compound & space group & method & electron DOS effective mass [m_e] & effective density of states in the conduction band at 300 K [cm⁻³] & splitting between the lowest CB and the next like-spin CB [eV] & E$_{CBM}$(opposite spin) − E$_{CBM}$ [eV] & energy separation to the next valence band of the same spin [eV] \\
\hline
EuAl$_2$Si$_2$O$_8$ & No. 147 & r2SCAN meta-GGA & 0.29 & 4e+18 & 2.09 & 0.15 & 0.00 \\